Ni$_{2}$InSn$_{3}$ (space group #132)
functional: BEEF-vdW
density of states within about 0.4 eV of the Fermi level: 0.372 states/eV per atom

Pd9NiIn2 (space group P4/mmm), Ag substituting for Pd (site 3 of 4), 1 in 18
functional: LDA
remark: doubtful
spin polarisation near the Fermi level: -7.71 %
net spin moment of the cell: 0.993 μB
largest spin moment on one atom: 0.251 μB

Al$_{2}$GaP$_{3}$ (space group #12)
functional: optB88-vdW
density of states within about 0.4 eV of the Fermi level: 0.393 states/eV per atom

Cu$_{2}$Al$_{3}$ (space group #164), Zn$_\text{Al}$ (6-fold site), 1 in 18
functional: HSE06
substitution energy: -0.16 eV

(110) RuCoCu$_{2}$ surface (space group #123), 8.8 Å film
functional: PBEsol
mean distance to the nearest neighbour: 2.439 Å
distance between the film's outermost nuclei: 7.057 Å
shortest distance between two atoms: 2.348 Å

Cs$_{5}$HF$_{4}$ (space group #87)
functional: PBEsol
formation energy: -2.17 eV per atom

CoCl$_{3}$ (space group #148), two-dimensional structure, 1 layer
functional: MVS
electron affinity: 5.67 eV

ZrTa$_{4}$Nb$_{3}$N$_{8}$ (space group #156)
functional: OFR2
formation energy: -1.40 eV per atom

ordered In$_{0.875}$Al$_{0.125}$P$_{0.25}$Sb$_{0.75}$ (space group #6)
functional: LDA
calculated gap between filled and empty levels: 0.000 eV

Zr4NiCu (space group I422), (100) surface, 13.1 Å film
functional: r2SCAN
remark: doubtful: the average over energy may be far from the value at the Fermi level itself, and can even change the other way
density of states within about 0.2 eV of the Fermi level: 1.055 states/eV per atom

(010) ordered In$_{0.25}$Al$_{0.75}$As$_{0.75}$Sb$_{0.25}$ surface (space group #8), 8.3 Å film
functional: HSE06
mean distance to the nearest neighbour: 2.489 Å
distance between the film's outermost nuclei: 7.095 Å
shortest distance between two atoms: 2.424 Å

(110) RuPt surface (space group #123), 5.7 Å film
functional: vdW-DF-cx
remark: doubtful: it includes the strain energy of another functional's geometry
surface energy: 2.96 J/m²

Ta$_{5}$VPt$_{2}$ (space group #115)
functional: SCAN+rVV10
remark: doubtful: it includes the strain energy of another functional's geometry
formation energy: -0.58 eV per atom

Li3Tl2Br5 (space group C2/m), (010) surface, 6.3 Å film
functional: HISS
ionization energy: 7.11 eV

(11-20) MgZn$_{2}$O$_{3}$ surface (space group #164), 4.5 Å film
functional: HSE06
mean distance to the nearest neighbour: 2.045 Å
distance between the film's outermost nuclei: 2.917 Å
shortest distance between two atoms: 2.010 Å

K$_{4}$Ag$_{2}$SbBi (space group #38)
functional: r2SCAN
lattice constant a: 6.313 Å
lattice constant b: 10.57 Å
lattice constant c: 8.395 Å